compound & space group & case & method & remark & result \\
\hline
TiAgIn & C2/m & (001) surface, 9.6 Å film & PBEsol & doubtful: a label or description may not fit the structure that was computed & total magnetic moment per atom 0.35 μB per atom \\
PdZnF6 & R-3 & (11-20) surface, 7.5 Å film & HISS & - & theoretical minimum direct band gap 3.376 eV \\
Mn3Ni2 & P4/mmm & (001) surface plane, 7.6 Å film & HSEsol & - & density of electronic states g(E) within roughly 0.2 eV on either side of the Fermi level 0.384 states/eV per atom; spin polarisation near the Fermi level -36.54 %; highest spin moment of any atom 4.008 Bohr magnetons \\
SrCaHf2O6 & Imm2 & neutral H interstitial (H_i), 30-atom cell, from the pure elements & r2SCAN+rVV10 & - & formation energy 3.19 eV \\
Sc8As4S3 & C2/m & - & PBEsol & - & density of electronic states g(E) within roughly 0.4 eV on either side of the Fermi level 0.404 states/eV per atom \\
V3Te2 & I4/mmm & - & rev-vdW-DF2 & - & density of electronic states g(E) within roughly 0.4 eV on either side of the Fermi level 0.722 states/eV per atom \\
Ta2CN & P-6m2 & (11-20) surface plane, 7.4 Å film & HSE06 & - & density of electronic states g(E) within roughly 0.2 eV on either side of the Fermi level 0.409 states/eV per atom \\
TiCoSi & P-62m & Mn substituting for Si (Mn_Si) (next to 6 Co and 3 Ti), 1 in 9 & r2SCAN & - & density of electronic states g(E) within roughly 0.4 eV on either side of the Fermi level 0.627 states/eV per atom; spin polarisation near the Fermi level 0.65 %; total magnetic moment per cell 1.973 Bohr magnetons; highest spin moment of any atom 2.733 Bohr magnetons \\
Sn2Ge6Se6TeS & Imm2 & - & BEEF-vdW & doubtful: the cell and its end members may not have kept one structure & mixing energy relative to SnGe3Se3Te and SnGe3Se3S in the Amm2 structure 3.520 meV atom⁻¹ \\
LiCrBr4 & - & neutral Cr-on-Li antisite (Cr_Li) in a sheet, 36-atom cell & optPBE-vdW & - & total magnetic moment per cell 23 Bohr magnetons; highest spin moment of any atom 3.584 Bohr magnetons \\
Sc3HfTiN4 & C2/m & - & GAM & doubtful: it includes the strain energy of another functional's geometry & mixing energy relative to Sc3Hf2N4 and Sc3Ti2N4 in the R-3m structure 2.941 meV atom⁻¹ \\
CuPbAsO4 & P-1 & neutral Cu-on-Pb antisite (Cu_Pb), 28-atom cell & PBEsol & - & total magnetic moment per cell 1 Bohr magnetons; highest spin moment of any atom 0.407 Bohr magnetons \\